DFT results

We ran DFT (r2SCAN) on NiPt7Sn8 (P-3m1) and found that its ΔE_mix vs. P63/mmc PtSn and P63/mmc NiSn is 0.686 meV atom⁻¹. We ran hybrid DFT (HSE06) on an antimony substitutional on tin (Sb_Sn) in CuHfSn (#139) (1/10 substitution) and found that its density of states N(E) averaged over approximately EF ± 0.4 eV is 0.256 states/eV per atom. We ran DFT (PBEsol) on ordered In₀.₅GaAl₀.₅NP (#1) (remark: doubtful: it relaxed to a cell whose proportions differ from the given one's by over 8%) and found that its formation energy from the elements is -0.3 eV per atom. We ran DFT (r2SCAN) on MgRhCo2C (Pmmm) and found that its a-axis lattice constant is 3.805 Å, its lattice constant b is 3.807 Å and its c is 4.017 Å. When a (100)-oriented surface of Ag₈Ge (#139) (4.3 Å thick layer) is calculated with DFT (r2SCAN) (remark: doubtful), the density of states N(E) averaged over approximately EF ± 0.2 eV is 0.372 states/eV per atom. When a (001)-oriented surface of SnTi₂ (#139) (9.0 Å thick layer) is calculated with DFT (r2SCAN), the vacuum work function is 3.5 eV. We ran DFT (r2SCAN) on a palladium substitutional on platinum (Pd_Pt) in AgPt₂Se₄ (#141) (1/8 substitution) and found that its a-axis lattice constant is 7.612 Å, its c is 10.77 Å, its average distance from the dopant site to its 6 nearest neighbors is 2.566 Å and its relative change in volume per atom is -0.018 %. When a thallium substitutional on aluminum (Tl_Al) (12-fold site) in ε-Al₈Fe₅ (1/16 substitution) is calculated with MACE-MPA-0 (machine-learned potential), the energy of substitution is 2.5 eV.